Calculated properties

Cu on Cu(111) by thermal ALD, Cu(P(CH3)3)(acac)/H2O, doses: 10 Pa for 2 s then 100 Pa for 10 s, with 5 s purges, acac: acetylacetonate by a mean-field microkinetic model on rev-vdW-DF2 (worse than guessing on published processes) (remark: this model missed its lab check; the model has no sink for the precursor's carbon, so any that stays limits growth; saturation is unsure, as dense layers rebuild the surface; unlimited, CVD-like growth from an endless supply of gas, with solid CuO favoured; not yet steady) → net Cu atom uptake per ALD cycle at 100 °C 8200 atoms/nm²